B<sub>3</sub>Cr<sub>5</sub> (space group I4/mcm, #140) was studied in r²SCAN, where its K<sub>0</sub> equals 311 GPa. Within HSE, Al<sub>3</sub>Ga<sub>2</sub>Lu<sub>3</sub>O<sub>12</sub> (space group Ia-3d, #230) is found to have a calculated electronic band gap of 6.25 eV. Ba<sub>3</sub>MgS<sub>3</sub>Te<sub>2</sub> (space group P6<sub>3</sub>/m, #176) (temperature: 600, bands: hse06, doping: 19) was studied in r2SCAN's bands fitted to HSE06's (with spin-orbit coupling), where its band gap E<sub>g</sub> used in the calculation (HSE06 including spin–orbit interaction, overlap counted as negative) equals 0.70 eV. Within r²SCAN, As<sub>11</sub>Si<sub>15</sub> (space group P2/m, #10) is found to have a mass density of 3.05 g/cm^3, a decomposition energy ΔE<sub>d</sub> (compound minus competing phases) of 29 meV atom⁻¹ and a cohesion energy of 3.98 eV/atom. Within r²SCAN, Mg<sub>3</sub>N<sub>4</sub>O<sub>2</sub>Ti<sub>3</sub> (space group P-3m1, #164) is found to have a K<sub>0</sub> of 220 GPa. Within r²SCAN, BIrLa (space group P2<sub>1</sub>/c, #14) is found to have a decomposition energy ΔE<sub>d</sub> (compound minus competing phases) of -19 meV atom⁻¹ and a DOS(E<sub>F</sub>) of 0.25 per eV per atom. Within r²SCAN, Ba<sub>3</sub>NbO<sub>6</sub> (space group P1, #1) is found to have a lowest zone-center optical phonon frequency of 75 1/cm. Within HSE, H<sub>8</sub>SiBC<sub>4</sub>N (space group P-1, #2) is found to have a calculated electronic band gap of 2.06 eV. CaGaInO<sub>4</sub> (space group Pnma, #62) was studied in HSE, where its cell volume per atom equals 11.3 Å³ per atom. Hg<sub>4</sub>Sn<sub>23</sub> (space group I-43m, #217) was studied in HSE, where its calculated smallest direct band-gap energy E<sub>g</sub>,dir equals 1.24 eV. Within r²SCAN, S<sub>3</sub>Sc<sub>3</sub>Se (space group Cc, #9) is found to have a net spin moment of 0.00 Bohr magnetons per atom. Within r2SCAN+rVV10, AlGe2Si2As (space group P3m1) is found to have a K<sub>0</sub> of 82 GPa. Within GGA-PBEsol, AgAsMg (space group F-43m, #216) is found to have a formation energy per atom of -0.31 eV/atom. Within r²SCAN, the (10-10) face of ScSe<sub>2</sub>Tb (space group P-3m1, #164) is found to have a work function φ of 3.41 eV. Within GGA-PBEsol, the (210) face of AgDyPdZn (space group F-43m, #216) is found to have a surface energy of 1.11 J m⁻². Se<sub>8</sub>Ta<sub>5</sub> (space group R3m, #160) was studied in r2SCAN+rVV10, where its cell volume per atom equals 20.6 Å³ per atom.